First-principles data

1. O at a subsurface interstitial site of Si-terminated NbSi2(10-12), 1.0 O atoms/nm², lowest-energy site within 2.15 Å below the surface: rev-vdW-DF2 d_min(O–Nb) 2.26 Å